Simulation summary

Within DFT (PBE), trigonal Mn<sub>5</sub>Nb<sub>5</sub>Si<sub>6</sub> [P31m, no. 157] (at 6 GPa) is found to have a N(E) within ~0.4 eV of E<sub>F</sub> of 0.793 states/eV per atom, a spin polarisation near the Fermi level of -5.60 % and a maximum site-projected spin moment of 2.418 μB.

Within SCAN, tetragonal NbZr<sub>2</sub>HfO<sub>8</sub> [P-4m2, no. 115] (+3% uniaxial strain parallel to [100]) (remark: doubtful) is found to have a N(E) within ~0.4 eV of E<sub>F</sub> of 0.250 states/eV per atom.

Within DFT (r2SCAN), tetragonal Al<sub>4</sub>NiCo [P4/nmm, no. 129] is found to have a N(E) within ~0.4 eV of E<sub>F</sub> of 0.538 states/eV per atom.

orthorhombic Al<sub>4</sub>Cu<sub>3</sub>Ag<sub>3</sub>La<sub>2</sub> [Amm2, no. 38] was studied in LDA (VWN), where its N(E) within ~0.4 eV of E<sub>F</sub> equals 0.457 states/eV per atom.

triclinic W<sub>2</sub>NCl<sub>8</sub> [P-1, no. 2] ((001) plane strained biaxially by +2%, remaining dimensions unchanged) was studied in DFT (PBE) (remark: doubtful), where its N(E) within ~0.4 eV of E<sub>F</sub> equals 0.416 states/eV per atom.

Within vdW-DF-cx, trigonal In<sub>4</sub>GeTe<sub>7</sub> [P-3m1, no. 164] is found to have a N(E) within ~0.4 eV of E<sub>F</sub> of 0.401 states/eV per atom.

δ-MoN [P6<sub>3</sub>mc, no. 186] (-1% (0001) biaxial strain) was studied in DFT (PBEsol), where its N(E) within ~0.4 eV of E<sub>F</sub> equals 0.413 states/eV per atom, its strain energy per atom equals 4.630 meV per atom and its ⟨σ<sub>∥</sub>⟩ (tension positive) equals -6.653 GPa.

Within DFT (r2SCAN), hexagonal WS<sub>3</sub> [P6/mmm, no. 191] (at 1 GPa) is found to have a N(E) within ~0.4 eV of E<sub>F</sub> of 0.464 states/eV per atom.

Within DFT (PBE), orthorhombic Co<sub>12</sub>NbTi<sub>3</sub> [Cmmm, no. 65] (-2.25% (010) biaxial strain) is found to have a N(E) within ~0.4 eV of E<sub>F</sub> of 1.148 states/eV per atom.

cubic ZnMn [Pm-3m, no. 221] was studied in DFT (PBE) (remark: not the ground state; doubtful), where its N(E) within ~0.4 eV of E<sub>F</sub> equals 0.649 states/eV per atom.

orthorhombic Ag<sub>2</sub>AuCo [Pmm2, no. 25] ((100)-layered antiferromagnetic order) was studied in DFT (LDA), where its N(E) within ~0.4 eV of E<sub>F</sub> equals 1.077 states/eV per atom and its maximum site-projected spin moment equals 1.600 μB.

Within rev-vdW-DF2, Ti4SSeTe6 [P3m1] (remark: doubtful) is found to have a N(E) within ~0.4 eV of E<sub>F</sub> of 0.635 states/eV per atom.

triclinic Ti<sub>5</sub>HfN<sub>6</sub> [P-1, no. 2] (+2.4% (100) biaxial strain) was studied in r²SCAN+SOC, where its N(E) within ~0.4 eV of E<sub>F</sub> equals 0.402 states/eV per atom.

rhombohedral Ti<sub>8</sub>C<sub>5</sub> [R-3m, no. 166] was studied in RPBE, where its N(E) within ~0.4 eV of E<sub>F</sub> equals 0.505 states/eV per atom.

orthorhombic Ni<sub>2</sub>MgO<sub>4</sub> [Fddd, no. 70] was studied in SCAN (remark: not the ground state), where its N(E) within ~0.4 eV of E<sub>F</sub> equals 0.217 states/eV per atom and its maximum site-projected spin moment equals 0.932 μB.

hexagonal In<sub>4</sub>AuNi<sub>7</sub> [P-6m2, no. 187] (at 8 GPa) was studied in LAK, where its N(E) within ~0.4 eV of E<sub>F</sub> equals 0.592 states/eV per atom.

Within DFT (PBE), orthorhombic In<sub>2</sub>AuCo [Cmmm, no. 65] (+2% (100) biaxial strain) (remark: doubtful: the average over energy may be far from the value at the Fermi level itself, and can even change the other way) is found to have a N(E) within ~0.4 eV of E<sub>F</sub> of 0.661 states/eV per atom and a spin polarisation near the Fermi level of -42.96 %.

Within DFT (LDA), cubic W<sub>2</sub>CsO<sub>6</sub> [Fd-3m, no. 227] is found to have a N(E) within ~0.4 eV of E<sub>F</sub> of 0.501 states/eV per atom.

Within DFT (r2SCAN), rhombohedral Ni<sub>3</sub>Pd<sub>4</sub> [R-3m, no. 166] (FM) is found to have a N(E) within ~0.4 eV of E<sub>F</sub> of 0.929 states/eV per atom, a spin polarisation near the Fermi level of -60.93 % and a maximum site-projected spin moment of 1.130 μB.

orthorhombic PdS<sub>2</sub> [Pbca, no. 61] (+2% (001) biaxial strain) was studied in PBE+D3(BJ), where its N(E) within ~0.4 eV of E<sub>F</sub> equals 0.319 states/eV per atom and its ⟨σ<sub>∥</sub>⟩ (tension positive) equals 1.990 GPa.

Within DFT (PBEsol), monoclinic WTa<sub>2</sub>C<sub>3</sub> [C2/m, no. 12] ((001) plane strained biaxially by +1%, remaining dimensions unchanged) is found to have a N(E) within ~0.4 eV of E<sub>F</sub> of 0.370 states/eV per atom, a strain energy per atom of 5.499 meV per atom and a ⟨σ<sub>∥</sub>⟩ (tension positive) of 8.054 GPa.

orthorhombic ReMoNb<sub>2</sub>S<sub>8</sub> [Pmm2, no. 25] (+1.6% axial strain along [100] at fixed cross-section) was studied in GFN1-xTB (tight binding), where its N(E) within ~0.4 eV of E<sub>F</sub> equals 0.369 states/eV per atom, its strain energy per atom equals 1.797 meV per atom and its longitudinal stress in uniaxial tension (+) or compression (−) equals 2.041 GPa.

Within RPBE, monoclinic Ru<sub>5</sub>GeSi<sub>2</sub> [P2/m, no. 10] (remark: doubtful: the average over energy may be far from the value at the Fermi level itself, and can even change the other way) is found to have a N(E) within ~0.4 eV of E<sub>F</sub> of 0.779 states/eV per atom.

Within BLYP, monoclinic NiSc<sub>3</sub>Si<sub>3</sub> [C2/m, no. 12] ((001) plane strained biaxially by -4.5%, remaining dimensions unchanged) is found to have a N(E) within ~0.4 eV of E<sub>F</sub> of 0.593 states/eV per atom, a strain energy per atom of 60.50 meV per atom and a ⟨σ<sub>∥</sub>⟩ (tension positive) of -13.59 GPa.